First-principles data

## ZrS2I2 (P-1)
r2SCAN+rVV10 results
formation energy relative to the convex hull: 7 meV per atom
cohesive energy: 4.12 eV atom⁻¹
density: 4.40 g cm⁻³
formation energy per atom including spin-orbit coupling: -1.105 eV atom⁻¹

## PbTa3(PO4)6 (R3)
r2SCAN meta-GGA results
formation energy relative to the convex hull: 5 meV per atom
cohesive energy: 5.92 eV atom⁻¹
density: 4.46 g cm⁻³
formation energy per atom including spin-orbit coupling: -2.519 eV atom⁻¹